Computed values

With PBEsol, we obtain for sulvanite Cu3NbS4 (space group P-43m) a Poisson's ratio (Hill average) of 0.245, a longitudinal speed of sound in a polycrystal of 4.410 km/s, a transverse speed of sound in a polycrystal of 2.563 km/s and an elastic Debye temperature of 312.1 K.